First-principles data

Q: What does HSE06 on r²SCAN geometries give for an O atom (bonded to 2 In and 1 Zn; to 2 In and 2 Zn without the defect; 3.02 Å from the defect) at an O vacancy holding two H (charge 0; as two H on metals; the missing O was bonded to 2 Ga and 2 Zn; nearest metals Ga at 1.8 Å, Zn at 2.1 Å, Ga at 2.7 Å, Zn at 2.7 Å and Zn at 3.6 Å) in low-density amorphous InGaZnO4 (5.24 g/cm³) (remark: such values missed their lab check; a learned potential made the glass; includes a lasting rearrangement of the glass)?
A: The quadrupole coupling C_Q of ¹⁷O is 6.41 MHz.

Task: estimate the r²SCAN+rVV10 result for oxygen vacancy near the a-Al2O3/a-InGa3Zn2O8 interface (2.3 Å into the amorphous InGa3Zn2O8 from interface 2, total charge 0, reaction: the O vacancy + H2 → 2 H on its cations) (remark: one path at one site in one model; not checked against measurements).
Answer: energy of the final state relative to the neutral site alone and H2 in the gas -0.14 eV

Q: What does r²SCAN + a Boltzmann size-effect model give for YNi4Si (Cmmm) ((111) top surface, current in that plane and perpendicular to [1-10], single crystal with fully diffuse surfaces, with the a axis shorter than b) (remark: not checked against measurements; its bulk resistivity comes from a calculation that missed its lab check)?
A: The thin-film resistivity at 295 K (5 nm thick) is 29.3 μΩ cm, the thin-film resistivity at 295 K (10 nm thick) is 22.6 μΩ cm and the thin-film resistivity at 295 K (20 nm thick) is 19.2 μΩ cm.

Task: estimate the LDA result for monoclinic HfO2, space group P21/c, doped with lutetium (18.8% of cation sites) and containing 4.69% compensating oxygen vacancies (stress-free, one quasi-random Hf26Lu6O61 cell) (remark: not checked against measurements).
Answer: shortest edge of the pseudocubic cell 5.111 Å, middle edge of the pseudocubic cell 5.141 Å and longest edge of the pseudocubic cell 5.252 Å

Q: What does GGA-PBEsol give for interstitial C solute at the asymmetric 52.2° Σ75 (3 -4 0)/(2 -11 10) boundary in fcc Cu (site ranked 2 of 70 from the most stable by a learned potential, 1.04 solute atoms per nm²) (remark: not checked against measurements)?
A: The segregation energy from its most stable site in bulk Cu (negative if bound) is -0.94 eV.

Q: What does r²SCAN+rVV10//rev-vdW-DF2 give for the reaction Ir(acac)3(g) + 9/2 CH3CH2OH(g) → Ir(s) + 21/2 CH3CHO(g) + 3/2 C2H4(g) (acac: acetylacetonate) (remark: this method missed its lab check, putting depositions too far uphill)?
A: The electronic reaction energy is 6.46 eV, the reaction free energy with each gas at 1 bar (200 °C) is -0.14 eV, the reaction free energy with each gas at 1 bar (300 °C) is -1.32 eV and the reaction free energy with each gas at 1 bar (400 °C) is -2.49 eV.

Q: What does harmonic transition-state theory on optB88-vdW//rev-vdW-DF2 give for the elementary step Al(CH3CH(CH2)CH3)2* + RhCl(PF3)2* → Al(CH3CH(CH2)CH3)2Cl* + Rh(PF3)2* on RhAl(110) with mixed Al/Rh termination (remark: the same calculation in rev-vdW-DF2 missed its lab check on barriers; an adsorbate has partly split; no saddle, as the path falls straight to the products)?
A: The log10 of the backward rate constant in s⁻¹ (300 °C, per site at unit coverages) is 5.1.

Q: What does r²SCAN-D4/SMD//B3LYP-D4 give for HCl + GeH2(GeH3)2 → GeHCl(GeH3)2 + H2 (in water) (undissociated molecules at 1 mol/L in pure water, no explicit solvent) (remark: checked against only a few measurements)?
A: The Gibbs energy of reaction at 25 °C is -53.6 kJ/mol.

Q: What does r²SCAN give for an O atom (bonded to 3 Ga; 3.14 Å from the defect) at an O vacancy (charge +2; the missing O was bonded to 2 Ga and 1 Zn; nearest metals Zn at 2.7 Å, Ga at 2.7 Å, Ga at 3.1 Å, Zn at 3.7 Å and Ga at 3.8 Å) in a-GaZnO (Ga:Zn = 1:1) (remark: not checked against measurements; a learned potential made the glass; without the cell's charged background, about 0.2 eV higher per unit of positive charge; with the core hole its sign may differ)?
A: The initial-state O 1s binding-energy shift (relative to its element's mean in the defect-free film) is 0.18 eV and the initial-state O 1s binding-energy shift (relative to the same atom without the defect) is -0.07 eV.

Q: What does PBEsol ΔSCF on r²SCAN+rVV10 geometries give for a surface Ti atom (bonded to 5 O, and to O of the adsorbate; 0.7 Å below the adsorbate-free surface's top heavy atom) beside intact adsorbed HCOOH on bare anatase TiO2(101) (coverage 0.86 per nm²) (remark: less sure for a transition metal in a compound)?
A: The core-level Ti 2p3/2 binding-energy shift (relative to the substrate's own line) is 0.13 eV.

Task: estimate the ωB97X-D3(BJ) result for gaseous Al(iPr)Cl⁻ (singlet, anion of: chloro(isopropyl)aluminium).
Answer: Al-C distance (center to ligand) 2.058 Å, Al-Cl distance 2.301 Å and C-Al-Cl angle 96 degrees

Task: estimate the LC-ωPBE-D3(BJ)/SMD//B3LYP-D4 result for the aqueous cleavage of the P-F bond of [PH(O)2-F]⁻ by OH⁻ (3 further explicit waters, etchant at 1 mol/L, direct path with no adduct) (remark: this method missed its lab check; continuum solvation is poor at so high a charge).
Answer: Gibbs energy of the reactant complex relative to the separated reactants (25 °C) 34.7 kJ/mol, Gibbs energy of the transition state relative to the separated reactants (P-O forms and P-F breaks, 25 °C) 87.2 kJ/mol and Gibbs energy of the product complex relative to the separated reactants (25 °C) -39.3 kJ/mol

Q: What does harmonic transition-state theory on optB88-vdW//rev-vdW-DF2 give for the elementary step CCHCHC(C)C* + * → CCHCHCC* + C* on Ru(0001) (remark: the same calculation in rev-vdW-DF2 missed its lab check on barriers)?
A: The log10 of the forward rate constant in s⁻¹ (200 °C) is 4.3, the log10 of the forward rate constant in s⁻¹ (300 °C) is 5.9, the log10 of the forward rate constant in s⁻¹ (400 °C) is 7.1 and the log10 of the backward rate constant in s⁻¹ (300 °C, per site at unit coverages) is 3.0.

Task: estimate the PBEsol (partly with r²SCAN force constants) + T-matrix and Boltzmann transport result for substitutional La in diamond (carbon) (charge -1, no free-carrier scattering, 1e20 defects/cm³) (remark: the same calculation in r2SCAN missed its lab check on dopants that give free carriers; from a small supercell, whose images affect the defect strongly).
Answer: reduction of the lattice thermal conductivity at 300 K 84 % and added thermal resistivity at 300 K 2.2 m K/kW

Task: estimate the optB88-vdW//rev-vdW-DF2 result for zirconium trialuminide (101) (I4/mmm) (outer planes as cut: Zr/Al/Al/Al at depths of 0.0/0.5/1.0/1.5 Å, axes: 4.0 × 4.0 × 17.3 Å) (remark: not checked against measurements).
Answer: work function 3.73 eV
In experiments on ZrAl3 (phase not stated), the work function is 3.31 eV (1400 K, approximate).

Task: estimate the PBE0-D3(BJ)//ωB97X-D3(BJ) result for the gas-phase dissociative ionization e⁻ + TiMe3 → TiMe2 + CH3⁺ + 2 e⁻ (remark: not checked against measurements).
Answer: thermochemical threshold energy at 0 K 12.66 eV

Task: estimate the HSE result for substitutional Fe on the Sn site in rutile tin(IV) oxide (charge -1, spin 5/2, about D2h symmetry, nucleus: O with 2 Sn at 2.04 Å and 1 Fe at 2.05 Å, 2.05 Å from the atom with the most spin, mean of 2 alike).
Answer: net p spin on the atom (in its PAW sphere) 0.065 electrons

Task: estimate the rev-vdW-DF2 result for an ordered monolayer of the alcohol C4H10O (R-OH → RO* + H*, R = butyl, H* on a surface anion) on bare monoclinic HfO2(-111) (4.58 molecules per nm², 2 per cell) (remark: protons moved, so the layer isn't quite the equation's product).
Answer: number of gauche bonds in the tails 0 per cell, mean number of bonds to the surface 1 per molecule and mean bond length from the molecule's O to the surface's Hf 2.20 Å

Task: estimate the r²SCAN+rVV10 result for a Cl atom (bonded to Al; one of 3 alike) of intact adsorbed AlCl3 on am-SiO2 with a surface concentration of 4.1 Si-CH3 moieties per nm² (coverage 0.69 per nm²) (remark: one small patch, and a learned potential made the glass).
Answer: bond length Cl-Al 2.11 Å and height above the adsorbate-free surface's top heavy atom 0.7 Å

Q: What does RPBE on rescaled r²SCAN geometries give for a free-standing 0.45 nm diameter [001] nanowire of Ru2Si (Pnma) (9 atoms per repeat, as Ru6Si3) (remark: partly reconstructed from the ideal cut)?
A: The largest atomic magnetic moment is 0.83 μB, the lowest atomic magnetic moment (negative if opposed to the largest) is -0.38 μB and the net sum of the atomic magnetic moments (per 9-atom cell) is 0.73 μB.

Task: estimate the harmonic transition-state theory on optB88-vdW//rev-vdW-DF2 result for the reaction Al(MeCp)Cl* → AlCl* + (MeCp)* on Al/Sc-terminated Al3Sc(111) (remark: the same calculation in rev-vdW-DF2 missed its lab check on barriers; the saddle is mainly another motion than the bond's breaking).
Answer: log10 of the forward rate constant in s⁻¹ (200 °C) 9.1, log10 of the forward rate constant in s⁻¹ (300 °C) 9.6, log10 of the forward rate constant in s⁻¹ (400 °C) 10.0 and log10 of the backward rate constant in s⁻¹ (300 °C, per site at unit coverages) 5.9

Task: estimate the r²SCAN ΔSCF result for the nearest metal to an H on metal at an O vacancy holding one H (charge -1; with two electrons trapped on metals) in a-GaZnO (Ga:Zn = 5:1) (remark: not checked against measurements; a learned potential made the glass; most sites are probably less stable than at charge +1).
Answer: scatter (1σ) of the core-level Ga 2p binding-energy shift (over 4 sites where that is Ga) 0.23 eV

Task: estimate the rev-vdW-DF2 result for OH adsorbed on W(110).
Answer: shortest bond from adsorbate O to surface W 2.13 Å and O-H bond length within the adsorbate 0.97 Å

Q: What does r²SCAN with spin–orbit coupling + Boltzmann transport with a constant mean free path give for LiLaBi2 (P4/nmm) (r2SCAN structure) (remark: the same calculation in r2SCAN missed its lab check; without dispersion, so weakly bound layers or chains may lie too far apart; so anisotropic that a polycrystal's value can lie far from the mean)?
A: The ordinary weak-field Hall coefficient at 295 K (negative if electron-like) (field along a) is -114 ×10⁻¹⁰ m³/C, the ordinary weak-field Hall coefficient at 295 K (negative if electron-like) (field along c) is -8.47 ×10⁻¹⁰ m³/C and the ordinary weak-field Hall coefficient at 295 K (negative if electron-like) (averaged over directions) is -78.6 ×10⁻¹⁰ m³/C.

Q: What does GGA-PBEsol give for vacancy-compensated Sm-doped Pca2₁ ZrO2, Sm on 12.5% of cation sites and vacancies on 3.12% of O sites (stress-free, one quasi-random Zr28Sm4O62 cell, single domain, axis 1 the long one and 3 along the polarization as counted from fluorite) (remark: not checked against measurements; a more distorted form of the stress-free polar phase is lower)?
A: The piezoelectric constant d33 is -2.5 pm/V, the piezoelectric constant d31 is 2.3 pm/V, the piezoelectric constant d32 is -2.7 pm/V, the piezoelectric constant d15 is 0.7 pm/V, the piezoelectric constant d24 is 14.1 pm/V and the piezoelectric constant d33,f of a clamped film (along c) is -2.72 pm/V.

Q: What does r²SCAN give for substitutional Mn on the Al site in w-aluminium nitride (neutral, 4 unpaired electrons)?
A: The displacement of Mn from the lattice site is 0.02 Å.

Task: estimate the r²SCAN molecular dynamics result for one impact of a neutral 25 eV Ar atom on bare (100) face of Si with tilted dimers in p(2×2) periodicity (incident along the normal, on a line that passes 1.31 Å from Si 0.7 Å below the top and 0.90 Å from Si 1.4 Å below the top, slab at 0 K, depths below the host's highest atom, negative above it) (remark: one trajectory, not a mean).
Answer: kinetic energy of the slab (at 1.2 fs) 0.00 eV, kinetic energy of the slab (at 7.1 fs) 0.00 eV, kinetic energy of the slab (at 13 fs) 0.00 eV, kinetic energy of the slab (at 19.1 fs) 0.07 eV, kinetic energy of the slab (at 25.9 fs) 1.41 eV and kinetic energy of the slab (at 27.5 fs) 2.42 eV

Q: What does r²SCAN give for substitutional C on the O site in sapphire (aluminum(III) oxide) (charge +2, C1 symmetry, local vibrational mode: the only one) (remark: its lab check passed, but had no case like this; may lie within the host's longitudinal optical band)?
A: The isotope shift of the harmonic wavenumber (¹³C in place of ¹²C at the defect's C) is -21.5 cm-1.

Q: What does r²SCAN+rVV10//rev-vdW-DF2 give for the reaction CH3NC(CH3)NC* + O* → CH2NC(CH3)NC* + OH* on the Ni(111) surface (remark: not checked against measurements)?
A: The reaction energy (each species adsorbed separately) is 0.20 eV.

Task: estimate the ωB97M-V/SMD//B3LYP-D4 with 12 explicit outer waters result for aqueous [WO2(HPO4)(H2PO4)(OH)(H2O)]²⁻ (octahedral, singlet, ligand bound by 2 phosphoryl O, protonated at phosphoryl O ×3; ligand, in any protonation state: phosphate).
Answer: total intrinsic atomic orbital charge on the outer waters -0.21 e

Q: What does r²SCAN+rVV10 give for the antipolar Pbca phase of HfO2 with 3.12% cation-site La and 1.56% anion-site F substitution (stress-free, one quasi-random Hf31LaO63F cell)?
A: The volume per cation site is 33.29 Å³.

Task: estimate the r²SCAN+rVV10 result for one sodium atom on free-standing graphene with a six-atom hole (one ring) whose 6 rim atoms each carry one hydrogen atom (at the transition state for passing through).
Answer: distance from the sheet's mid-plane 0.00 Å, Bader charge of Na 0.89 e, shortest Na-H distance 2.04 Å and deformation energy of the sheet 0.62 eV